Computed values

When Hg2CdZnS4 (I-42m) is calculated with r²SCAN+rVV10, the shear modulus is 18 GPa and the Young's modulus is 48 GPa. When Tl₁₂GeO₄(TeO₃)₄ (#217) is calculated with HSE06, the calculated band gap is 2.68 eV. We ran vdW-DF-cx on Ta₂CS₂ (#164) and found that its volume is 15.6 Å³ per atom. When the (100) surface of Ba2GeO4 (P21/c) is calculated with r²SCAN, the surface energy is 0.72 J/m².